Within LAK on r2SCAN geometries, a Ga atom (bonded to 4 O; 3.40 Å from the defect) at interstitial H (charge -1; as H on metal; nearest metals Ga at 1.6 Å, Zn at 2.1 Å, Ga at 2.9 Å, Zn at 3.0 Å and Zn at 3.3 Å) in amorphous gallium zinc oxide with an atomic Ga:Zn ratio of 1:1 (remark: such values missed their lab check; a learned potential made the glass; usually not the lowest form at this charge) is found to have a quadrupole coupling C_Q of ⁷¹Ga of 7.9 MHz.
A Ga atom (bonded to 4 O; 3.43 Å from the defect) at an O vacancy with one H 2.7 Å away (charge -1; as H on metal; the missing O was bonded to 1 Ga and 2 Zn; the metals nearest to the vacant site are Ga at 1.4 Å, Zn at 1.8 Å, Ga at 2.9 Å, Zn at 3.4 Å and Ga at 3.7 Å) in low-density non-crystalline InGaZnO$_4$ (mass density 5.53 g/cm³) was studied in LAK on r2SCAN geometries (remark: such values missed their lab check; a learned potential made the glass; metals trap two of the electrons, and in HSE06 such forms are almost never as stable as charge +1), where its quadrupole coupling C_Q of ⁷¹Ga equals -16.5 MHz.
Within LAK on r2SCAN geometries, a Ga atom (bonded to 5 O at 1.88 to 2.14 Å) in amorphous indium gallium oxide with an atomic In:Ga ratio of 1:5 (non-defective cell, melt-quench realization 8) (remark: such values missed their lab check; a learned potential made the glass) is found to have a quadrupole coupling C_Q of ⁷¹Ga of -15.5 MHz.
Within LAK on r2SCAN geometries, a Ga atom (bonded to 4 O; 3.62 Å from the defect) at interstitial H (charge +1; as a hydroxyl; nearest metals Ga at 2.6 Å, Ga at 2.6 Å, In at 2.7 Å, Zn at 2.8 Å and Ga at 2.8 Å) in a-In–Ga–Zn–O with cation ratio In:Ga:Zn = 2:3:1 (remark: such values missed their lab check; a learned potential made the glass; includes a lasting rearrangement of the glass) is found to have a quadrupole coupling C_Q of ⁷¹Ga of 20.4 MHz.
A Ga atom (bonded to 4 O at 1.80 to 1.89 Å) (the lower in coupling of 2 such) in amorphous Ga-Zn oxide (Ga:Zn = 1:5) (defect-free, quenched sample 3) was studied in r2SCAN with semicore states (remark: such values missed their lab check; a learned potential made the glass), where its quadrupole coupling C_Q of ⁷¹Ga equals -16.0 MHz.
Within LAK on r2SCAN geometries, a Ga atom (neighbours O at 1.88, 1.89, 1.93 and 1.98 Å; H at 1.68 Å; nearest metal Ga at 2.78 Å; 1.68 Å from the defect) at interstitial H (charge -1; as H on metal; nearest metals Ga at 1.7 Å, Ga at 1.8 Å, Ga at 2.8 Å, Ga at 3.0 Å and Ga at 3.6 Å) in amorphous Ga-Zn oxide (Ga:Zn = 5:1) (remark: such values missed their lab check; a learned potential made the glass; usually not the lowest form at this charge; includes a lasting rearrangement of the glass) is found to have a quadrupole coupling C_Q of ⁷¹Ga of 23.7 MHz and a field-gradient asymmetry η of 0.10.
A Ga atom (bonded to 5 O; 3.45 Å from the defect) at interstitial H (charge -1; as H on metal; nearest metals In at 1.8 Å, In at 2.1 Å, Ga at 2.7 Å, In at 3.2 Å and Ga at 3.4 Å) in amorphous indium gallium oxide with an atomic In:Ga ratio of 1:1 was studied in HSE06 on r2SCAN geometries (remark: such values missed their lab check; a learned potential made the glass; usually not the lowest form at this charge; includes a lasting rearrangement of the glass), where its quadrupole coupling C_Q of ⁷¹Ga equals -13.7 MHz.
A Ga atom (bonded to 4 O at 1.83 to 1.96 Å) in a-In–Ga–Zn–O with cation ratio In:Ga:Zn = 1:4:1 (non-defective cell, melt-quench realization 8) was studied in r2SCAN with semicore states (remark: such values missed their lab check; a learned potential made the glass), where its quadrupole coupling C_Q of ⁷¹Ga equals 26.5 MHz.
A Ga atom (bonded to 4 O; 3.73 Å from the defect) at an O vacancy holding one H (charge +1; as H on metal; the missing O was bonded to 2 Ga and 1 Zn; nearest metals Ga at 1.8 Å, Zn at 2.1 Å, Ga at 2.7 Å, Ga at 3.6 Å and Ga at 3.6 Å) in amorphous gallium zinc oxide with an atomic Ga:Zn ratio of 2:1 was studied in HSE06 on r2SCAN geometries (remark: such values missed their lab check; a learned potential made the glass), where its quadrupole coupling C_Q of ⁷¹Ga equals 20.9 MHz.
Within HSE06 on r2SCAN geometries, a Ga atom (bonded to 4 O; 3.27 Å from the defect) at an O vacancy with one H 2.2 Å away (charge -1; as H on metal; the missing O was bonded to 3 Ga; the metals nearest to the vacant site are Ga at 1.6 Å, Ga at 1.6 Å, Ga at 2.5 Å, Ga at 3.2 Å and Ga at 3.3 Å) in a-In–Ga–Zn–O with cation ratio In:Ga:Zn = 1:3:2 (remark: such values missed their lab check; a learned potential made the glass; metals trap two of the electrons, and in HSE06 such forms are almost never as stable as charge +1) is found to have a quadrupole coupling C_Q of ⁷¹Ga of 23.1 MHz.
Within HSE06 on r2SCAN geometries, a Ga atom (bonded to 4 O and 1 H; to 5 O without the defect; 2.02 Å from the defect) at an O vacancy holding one H (charge -1; as H on metal; the missing O was bonded to 1 In and 2 Ga; nearest metals Ga at 1.9 Å, Ga at 2.0 Å, In at 2.3 Å, In at 3.0 Å and Zn at 3.5 Å) in a-In–Ga–Zn–O with cation ratio In:Ga:Zn = 2:1:1 (remark: such values missed their lab check; a learned potential made the glass; it may ionize in a larger cell; metals trap two of the electrons, and in HSE06 such forms are almost never as stable as charge +1) is found to have a quadrupole coupling C_Q of ⁷¹Ga of 31.7 MHz.
Within DFT-r2SCAN, a Ga atom (bonded to 4 O; 3.58 Å from the defect) at interstitial H (charge +1; as a hydroxyl; nearest metals Zn at 2.4 Å, In at 2.6 Å, Zn at 2.8 Å, Ga at 3.2 Å and Ga at 3.4 Å) in a-In–Ga–Zn–O with cation ratio In:Ga:Zn = 3:2:1 (remark: such values missed their lab check; a learned potential made the glass) is found to have a quadrupole coupling C_Q of ⁷¹Ga of 21.9 MHz and a field-gradient asymmetry η of 0.31.